| compound | space group | theory | result |
|---|---|---|---|
| α-UB2C | - | DFT-r2SCAN | avg. Bader charge (U) 1.81 e; avg. Bader charge (B) 0.26 e; avg. Bader charge (C) -2.34 e |
| Ru3Be17 | Im-3 | DFT-r2SCAN | avg. Bader charge (Ru) -6.32 e |
| BaCaPBr | R3m | r2SCAN+rVV10 | avg. Bader charge (Ba) 1.34 e; avg. Bader charge (Ca) 1.48 e; avg. Bader charge (P) -1.96 e; avg. Bader charge (Br) -0.87 e |
| Zn3Po2Se | Cc | r2SCAN+rVV10 | avg. Bader charge (Zn) 0.60 e; avg. Bader charge (Po) -0.49 e; avg. Bader charge (Se) -0.82 e |
| La3Pt3Al8 | C2/m | DFT-r2SCAN | avg. Bader charge (La) 1.32 e; avg. Bader charge (Pt) -3.32 e; avg. Bader charge (Al) 0.75 e |
| palladium(II) sulfite | P2_1/m | r2SCAN+rVV10 | avg. Bader charge (Pd) 0.86 e; avg. Bader charge (S) 2.97 e; avg. Bader charge (O) -1.28 e |
| YIr2Ga5 | Immm | DFT-r2SCAN | avg. Bader charge (Y) 1.81 e; avg. Bader charge (Ir) -1.60 e; avg. Bader charge (Ga) 0.28 e |
| ZrFe6Ge6 | P6/mmm | DFT-r2SCAN | avg. Bader charge (Zr) 1.49 e; avg. Bader charge (Fe) 0.15 e; avg. Bader charge (Ge) -0.40 e |
| ScCoPdAl | F-43m | DFT-r2SCAN | avg. Bader charge (Sc) 1.55 e; avg. Bader charge (Co) -0.89 e; avg. Bader charge (Pd) -1.88 e; avg. Bader charge (Al) 1.22 e |
| VNi9Al2 | P4/mmm | DFT-r2SCAN | avg. Bader charge (V) 1.17 e; avg. Bader charge (Ni) -0.58 e; avg. Bader charge (Al) 2.03 e |
| bismuth trioxide | P4_2/nmc | DFT-r2SCAN | avg. Bader charge (Bi) 1.88 e; avg. Bader charge (O) -1.25 e |
| SrAuGe | P-6m2 | DFT-r2SCAN | avg. Bader charge (Sr) 1.45 e; avg. Bader charge (Au) -1.04 e; avg. Bader charge (Ge) -0.42 e |